{"compound": "LaAg2O4", "space_group": "I4_1/a, No. 88", "system": "biaxially strained by -0.75% in the (001) plane", "method": "SG4", "E_strain [meV atom⁻¹]": 0.921, "mean in-plane normal stress in the tension-positive convention [GPa]": -1.241}
{"compound": "Ba3RhC3N3", "space_group": "P63/m", "system": "+1.6% uniaxial strain along [11-20]", "method": "PET-OMat-S (machine-learned potential)", "E_strain [meV atom⁻¹]": 1.176, "uniaxial stress (tension positive) [GPa]": 1.044}